Simulation summary

Ru monomer on Cu(111) with a quarter of the first-layer atoms replaced by Sb by transition-state theory on RPBE with r2SCAN+rVV10's prefactor (remark: not checked against measurements; the adatom is metastable, as it's lower once it enters or rearranges the surface; the added element's arrangement is assumed; the prefactor is assumed, and may be tenfold off) -> rate per path of exchange with a surface atom (25 °C) 70 s⁻¹, rate per path of exchange with a surface atom (100 °C) 9200 s⁻¹, rate per path of exchange with a surface atom (250 °C) 2.4e+06 s⁻¹, rate per path of exchange with a surface atom (400 °C) 5.2e+07 s⁻¹